DFT results

Li2SnWO6 [No. 146] by r2SCAN => electron effective mass 0.87 m0